DFT results

C6H12N4OS (space group P-1) / HSE06 / calculated direct gap Eg^dir 3.72 eV / calculated energy gap including spin-orbit interaction 3.64 eV